First-principles data

compound	symmetry	method	remark	energy of mixing from Li2CN2 and Li2CP2 in the I4/mmm structure [meV/atom]
orthorhombic Li2CPN	Fmm2, no. 42	r²SCAN	doubtful: it includes the strain energy of another functional's geometry	53.70